We ran r2SCAN meta-GGA on a neutral Ni vacancy (site 1 of 2) in D022 MoNi3 (space group I4/mmm) (36-atom cell) and found that its D(E) averaged from about 0.4 eV below to about 0.4 eV above E_F is 0.782 states/eV per atom.
When the (010) surface plane of SSc₅Se₄ (space group Immm, #71) (film thickness 8.0 Å) is calculated with HSE06 hybrid DFT (remark: doubtful: it includes the strain energy of another functional's geometry), the surface energy σ is 0.4 J/m^2.
We ran r2SCAN meta-GGA on the (0001) surface of D024 TiPt3 (space group P63/mmc) (11.2 Å film) and found that its calculated bandgap is 0.0 eV.
We ran PET-OMat-S (machine-learned potential) on Hg₃MgS₂Te₂ (space group Cm, #8) and found that its mean atomic volume is 31 Å³/atom.
We ran r2SCAN meta-GGA on BaAg3Te3 (space group R-3) and found that its unit-cell parameter a is 7.990 Å and its unit-cell edge length c is 24.28 Å.
We ran SOGGA on the (100) surface plane of Al₂OY₄ (space group I4/mmm, #139) (film thickness 11.4 Å) (remark: doubtful: it includes the strain energy of another functional's geometry) and found that its surface energy σ is 1.2 J/m^2.
When a Hg-for-Al substitution in Ag₅Al₂Au₅ (space group C2/m, #12) (sublattice concentration 1/6) is calculated with r2SCAN meta-GGA, the D(E) averaged from about 0.4 eV below to about 0.4 eV above E_F is 0.266 states/eV per atom.
When the (110) surface plane of AlCoCuRu (space group F4̄3m, #216) (film thickness 4.1 Å) is calculated with HISS (remark: doubtful), the work function φ is 4.2 eV.
We ran DFT (PBEsol) on a S-for-Se substitution (site 4 of 6) in Al₂Cu₃GaSe₆ (space group C2, #5) (sublattice concentration 1/12) and found that its energy of substitution is -0.4 eV.
When a neutral Pt-site vacancy (site 5 of 5) in PPt₈Y₂ (space group Cm, #8) (33-atom supercell, referenced to the pure elements) is calculated with SevenNet-0 (machine-learned potential), the formation enthalpy is 1.0 eV.
We ran r2SCAN meta-GGA on Mg substituting for Ca in SrCaNb2O6 (space group I-42m) (1 in 4) and found that its unit-cell parameter a is 5.587 Å, its unit-cell edge length c is 8.034 Å, its average distance from the dopant site to its 8 nearest neighbors is 2.615 Å and its relative change in volume per atom is -1.480 %.
We ran HSE06 hybrid DFT on the (100) surface plane of Co₂Ni₈Pt (space group C2/m, #12) (film thickness 18.4 Å) and found that its D(E) averaged from about 0.2 eV below to about 0.2 eV above E_F is 0.231 states/eV per atom, its spin polarisation in the vicinity of the Fermi level is -4.95 % and its maximum atom-resolved spin moment is 2.353 Bohr magnetons.
When NOTi₁₀ (space group P1̄, #2) is calculated with HSE12 (remark: doubtful: it includes the strain energy of another functional's geometry), the ΔE_mix vs. C2/c Ti₅O and C2/c Ti₅N is -3.811 meV per atom.
We ran r2SCAN+rVV10 on the (100) surface of CaLa2Ni2 (space group Cmmm) (8.3 Å film) (remark: doubtful: the cells may differ in a second way, such as a distortion that only some of them made, so their differences needn't come from the stated change) and found that its surface energy σ is 0.9 J/m^2.
When an Ag-for-Zn substitution in zinc molybdate (space group P2/c, #13) (sublattice concentration 1/4) is calculated with r2SCAN meta-GGA, the energy of substitution is 3.7 eV.
We ran r2SCAN+rVV10 on a Ni-for-Zn substitution in Au₃Y₄Zn (space group P4/mmm, #123) (sublattice concentration 1/4) (remark: doubtful: it includes the strain energy of another functional's geometry) and found that its energy of substitution is 0.3 eV.